Computed values

PET-MAD (a learned potential) run on P jump along the O-Si⁴⁺-O unit around site 24 (Si-O-Si bond angles of 145° and 134°) in model D of the Si(111)-SiO2 interface finished: ΔEf referenced to the same atom in the Si crystal = 3.92 eV, total-energy change for the migration step = 0.746 eV